Calculated properties

| Compound | Space group | Functional | Formation energy per atom [eV per atom] | measured |
|---|---|---|---|---|
| ordered TiGe₀.₅Si₁.₅ | Pmma, No. 51 | GGA-PBEsol | -0.63 | - |
| Ca1 Mg1 O6 Ta1 Y1 | Pc, No. 7 | r2SCAN meta-GGA | -3.42 | - |
| In3 N4 Zr6 | P6̄m2, No. 187 | r2SCAN meta-GGA | -1.32 | - |
| Hf2 K1 Se4 | Cmcm, No. 63 | r²SCAN+rVV10 | -1.50 | - |
| Nb1 Rh5 Se1 | P4/mmm, No. 123 | r2SCAN meta-GGA | -0.45 | - |
| Al6 Fe4 Ga1 | I4mm, No. 107 | r2SCAN meta-GGA | -0.13 | - |
| O4 Sc1 Sr1 Y1 | Pnma, No. 62 | r2SCAN meta-GGA | -3.61 | - |
| Rh6RuTe8 | P-3m1 | r²SCAN+rVV10 | -0.33 | - |
| Au2 Nb1 Rh2 Ti2 | I4/mmm, No. 139 | r2SCAN meta-GGA | -0.51 | - |
| PbHfO3 | R-3 | HSE06 hybrid DFT | -2.57 | - |
| Cs1 S3 W1 | Immm, No. 71 | r²SCAN+rVV10 | -1.00 | - |
| Cu4 S4 Ti1 | P4̄3m, No. 215 | HSE06 hybrid DFT | -0.75 | - |
| F1 O5 Ti2 Y1 | Pnma, No. 62 | HSE06 hybrid DFT | -3.48 | - |
| Ca5 O8 Pb2 | Immm, No. 71 | r2SCAN meta-GGA | -2.48 | - |
| Mn1 Mo1 O4 | Cmcm, No. 63 | r²SCAN+U | -2.05 | Mn1 Mo1 O4 (C2/m): formation enthalpy = -284.8 kcal/mol (298 K, solution calorimetry) |
| V₂CH₂ | P3̄m1, No. 164 | r2SCAN meta-GGA | -0.45 | - |
| Mg6 O7 | P4/mmm, No. 123 | r2SCAN meta-GGA | -2.57 | - |
| ordered CuGa₀.₅Al₀.₅Te₂ | I4̄, No. 82 | HSEsol | -0.45 | - |
| YPtSn | F-43m | GGA-PBEsol | -1.04 | - |
| Ag4 As6 La3 Zn2 | P31m, No. 157 | r2SCAN meta-GGA | -0.78 | - |
| Dy1 O4 U1 | I4₁/amd, No. 141 | r2SCAN meta-GGA | -3.78 | - |
| Ba7 Br2 In4 Sn6 Zn2 | R3m, No. 160 | r²SCAN+rVV10 | -0.92 | - |
| Ge17 Se2 | R3̄m, No. 166 | GGA-PBEsol | -0.02 | - |
| Hf1 Mo1 Pa1 Re3 | P6₃mc, No. 186 | r2SCAN meta-GGA | -0.14 | - |
| Mo1 Sb2 Sc3 Y3 | P6̄2m, No. 189 | r2SCAN meta-GGA | -0.71 | - |
| Ag2 Pd1 Te1 | Cmcm, No. 63 | r2SCAN meta-GGA | -0.10 | - |
| Ba6 O54 Pd1 Ti23 | Pm, No. 6 | r2SCAN meta-GGA | -3.27 | - |
| Sr2Nb2O7 | Fd-3m | GGA-PBEsol | -2.94 | - |
| Ti1 W3 | Immm, No. 71 | r2SCAN meta-GGA | -0.06 | - |
| O6 Pb1 Te1 Ti1 | P312, No. 149 | r2SCAN meta-GGA | -1.93 | - |
| As4 Ge2 Hf3 | Pnma, No. 62 | r²SCAN+rVV10 | -0.79 | - |
| Co1 Ni1 Sn3 | Pnma, No. 62 | r2SCAN meta-GGA | -0.02 | - |